{"compound": "K4CdP2", "space_group": "R-3m", "method": "PET-OMat-S (machine-learned potential)", "cell volume per atom [Å³ per atom]": 36.8}